Relaxed structures from a DFT study of the aqueous oxidation of the Si-H bond of Si(SiH3)(NH2)(OH)-H (a cluster model of silicon with nitrogen) by HO2⁻; 3 further explicit waters, multistep oxidation

They can include metastable forms and fragments. Learned potentials proposed many of the starting structures.

An intermediate (14 H, 1 N, 6 O and 2 Si atoms, charge -1, singlet), relaxed in B3LYP-D4 in a continuum of water:
23
pbc="F F F"
N -0.591 -0.234 1.384
Si 1.291 0.563 0.436
O 2.831 0.956 -0.237
Si 0.96 2.393 1.875
H 1.774 -0.732 0.973
O 0.147 -1.614 -2.723
O -1.2 -1.995 -2.273
O -0.794 -2.966 0.093
O 0.43 0.596 -1.001
O -2.23 0.182 -1.362
H -0.751 -1.172 0.985
H -0.468 -0.361 2.392
H 2.871 1.79 -0.73
H 1.86 3.546 1.579
H -0.44 2.903 1.82
H 1.212 2.003 3.294
H -1.449 0.307 1.251
H 0.117 -3.293 0.107
H -0.938 -2.615 -0.855
H 0.374 -0.858 -2.133
H -0.559 0.576 -0.99
H -1.883 -0.687 -1.783
H -2.565 0.713 -2.1

An intermediate (14 H, 1 N, 6 O and 2 Si atoms, charge -1, singlet), relaxed in B3LYP-D4 in a continuum of water:
23
pbc="F F F"
N 0.557 -1.973 -0.666
Si 0.605 0.065 -0.996
O 2.34 -0.119 -0.61
Si -1.835 0.093 -1.116
H 0.752 -0.281 -2.469
O 1.413 0.217 1.746
O 0.241 0.259 0.834
O -0.502 2.799 1.407
O 0.741 1.796 -1.304
O -1.157 -1.584 2.253
H 1.498 -2.37 -0.743
H -0.022 -2.449 -1.362
H 2.816 0.675 -0.894
H -2.279 0.344 -2.531
H -2.552 1.154 -0.332
H -2.567 -1.169 -0.742
H 0.193 -2.234 0.255
H 0.206 3.123 1.983
H -0.288 1.843 1.261
H 2.117 0.069 1.056
H 0.447 2.348 -0.563
H -2.01 -1.727 1.817
H -0.714 -0.879 1.718
